DFT results

crystal	symmetry	system	functional	remark	result
4H-SiC(0001) with an overlayer of Al2O3	-	model's 5 Al atoms bonded to six O in the amorphous Al2O3 in a stack	PBEsol on HSE06 geometries	atoms' shifts narrowly missed their lab check; one small model of the interface; the frozen core made Al's shifts 12% off in test molecules	mean initial-state Al 2p binding energy shift relative to the average in the amorphous Al2O3 interior -0.22 eV; lowest initial-state contribution to the aluminum 2p chemical shift from the mean peak position inside the amorphous Al2O3 -0.70 eV; maximum Al 2p binding-energy shift in the initial-state approximation, referenced to the mean in the amorphous Al2O3 interior 0.34 eV
the asymmetric 52.2° grain boundary (3 -4 0)/(2 -11 10) (Σ75) in fcc Au	-	-	r2SCAN	may depend on the cell's size	area-normalized excess volume 0.33 Å; shortest gold-gold distance 2.69 Å
the reaction cyclo[CCH(O)CH2CH2CCHCHCH]* → CCHCHCHCCH2CH2CHO* on Rh(111)	-	-	harmonic transition-state theory on rev-vdW-DF2	this method missed its lab check on barriers	log10 kf(200 °C) in s⁻¹ 5.7; log10 kf(300 °C) in s⁻¹ 7.1; log10 kf(400 °C) in s⁻¹ 8.1; log10(k_rev/s⁻¹) at 300 °C 5.9
alpha-quartz SiO2	P3221	vacancy of O, net spin 0 μB at charge 0 and 1 μB at charge -1	HISS	the same atoms are lower as another defect; such values missed their lab check	reorganisation energy λ for q = 0, starting at the q = -1 equilibrium geometry 2.00 eV; HR factor, q = 0, starting at the q = -1 geometry 64; effective vibrational quantum ħΩ at charge 0 along the generalized coordinate Q between charge states 0 and -1 27 meV; effective vibrational quantum ħΩ at charge -1 along the generalized coordinate Q between charge states 0 and -1 29 meV; 0 K emission peak width (FWHM) for capture of a VBM hole by the -1 charge state 0.67 eV
Si2Cl6 on Si(100)(2×1) with a single OH and a single H on each dimer, the OH groups aligned on one side of the row	-	non-dissociative adsorption, θ = 0.85 nm⁻²	rev-vdW-DF2//r²SCAN+rVV10	not checked against measurements	binding energy to the surface (negative if bound) -0.56 eV
SnO2 (P42/mnm) doped on the Sn site at an atomic ratio Mo/(Mo+Sn) of 4.17% (1.1×10²¹ cm⁻³)	-	neutral dopants in a periodic supercell, undoped r2SCAN lattice parameters	r2SCAN	not checked against measurements; dopant states pin the Fermi level, so the carrier count is an estimate	(EF − E_CBM)_SOC − (EF − E_CBM)_noSOC for the rigid-band pristine host with the same number of electrons 0.000 eV
second transition state in the aqueous cleavage of the Si-N bond of Si(NH2)2F-NHSiH3 (a cluster model of silicon nitride) by HF with acetic acid	-	3 further explicit waters, etchant at 1 mol/L, its parts already together, associative path; at this point: H transfer	B3LYP-D4/C-PCM	-	Si–N distance to the leaving group 1.718 Å; imaginary-mode frequency νi (magnitude) 780 cm⁻¹
electron-impact ion-pair formation from gas-phase SnH(NH2)3 giving Sn(NH2)3⁺ and H⁻	-	-	ωB97M-V//ωB97X-D3(BJ)	not checked against measurements; a structure keeps a stray imaginary mode	0 K thermochemical threshold energy 8.78 eV
the gas-phase reaction SnH3(tBu) → SnH2 + isobutane	-	-	CCSD(T)//PBE0-D3(BJ)	not checked against measurements	reaction enthalpy at 298 K 48.0 kJ/mol
Cu2O(100) with 5.6 bridging OH per nm² (a model of copper's native oxide)	-	reaction OH* + aniline → NHPh* + H2O, 1.43 nm² cell	HSE06-D3(BJ)//r²SCAN+rVV10	not checked against measurements	ΔEr for forming the adsorbed products from the non-interacting reactants -1.00 eV; ΔEr for non-interacting reactants going to non-interacting products -0.48 eV; gaseous product desorption energy 0.52 eV
amorphous In-Ga-Zn-O (In:Ga:Zn = 1:1:4)	-	O atom (bonded to 2 In and 1 Zn; to 3 In and 1 Zn without the defect; 3.18 Å from the defect) at an O vacancy holding two H (charge 0; as two H on metals; the missing O was bonded to 4 Zn; nearest metals Zn at 1.9 Å, Zn at 2.0 Å, Zn at 2.1 Å, Zn at 2.1 Å and Zn at 3.7 Å)	r2SCAN	such values missed their lab check; a learned potential made the glass; includes a lasting rearrangement of the glass	C_Q (e²qQ/h) of ¹⁷O 5.26 MHz; EFG tensor asymmetry 0.36
pristine Ru(0001)	-	reaction Ru(tmm)(CO)3 → Ru(tmm)(CO)2* + CO* (Ru(tmm)(CO)3 = tricarbonyl(trimethylenemethane)ruthenium) at a full inhibitor layer of N,N-dimethylaniline (bound by PhNMe2 → C8H10N* + ½ H2; 1.9 per nm²), simulation cell cross-section 1.57 nm²	rev-vdW-DF2//r²SCAN+rVV10	not checked against measurements; the inhibitors move aside, over an unknown barrier; the top may be a constrained point on the way into the layer	ΔE‡ relative to the separated reactants 0.96 eV; ΔETS = ETS(with inhibitor) − ETS(without inhibitor), best site on each surface 4.30 eV
gaseous CO(OH)2	-	name: carbonic acid	PBE0-D3(BJ)//ωB97X-D3(BJ)	-	ionization energy without geometry relaxation 11.46 eV; adiabatic ionization potential 10.95 eV
free-standing wurtzite (P6_3mc) ZnO(10-10) slab with 6 cation layers	-	2×1 slab model with a 34 Å² cross section, 2 HF added to each of its two faces	r²SCAN on r²SCAN+rVV10 geometries	not checked against measurements; sensitive to the arrangement of H	magnitude of the vacuum-level step across the film 0.01 eV
gallium arsenide (GaAs)	F-43m	iron on a gallium site at an antiphase domain boundary lying on (110), after a lateral shift from the ideal structure, charge state 0	HSE06 on r²SCAN geometries	not checked against measurements; an electronic state is unsure; a structure wasn't relaxed in its final electronic state	segregation energy at the site closest to the fault plane (negative = bound) 0.028 eV; segregation energy at the lowest-energy site near the fault (negative = bound) -0.062 eV
amorphous InGaZnO4 of low density (5.53 g/cm³)	-	O atom (neighbours Ga at 1.85 Å (which has 4 O), In at 2.11 Å (4 O), In at 2.12 Å (5 O); 3.86 Å from the defect) at an O vacancy holding one H (charge +1; as H on metal; the missing O was bonded to 2 In and 1 Ga; nearest metals In at 2.0 Å, In at 2.2 Å, Ga at 2.9 Å, Ga at 3.1 Å and Zn at 3.2 Å)	HSE06 ΔSCF on r²SCAN geometries	not checked against measurements; a learned potential made the glass; without the cell's charged background, about 0.2 eV higher per unit of positive charge	O 1s core-level shift (CLS) from the mean O binding energy in the pristine film 0.11 eV